Calculations on AsGaInP in Pm (2:2 superlattice) with DFT-PBE yield a mean interatomic distance between indium and its 4 nearest neighbouring atoms of 2.600 Å and a mean interatomic distance between gallium and its 4 nearest neighbouring atoms of 2.470 Å. With DFT-PBE, we obtain for InGaAlAs2Sb in Pmm2 (1 + 1 superlattice) a mean interatomic distance between indium and its 4 nearest neighbouring atoms of 2.702 Å.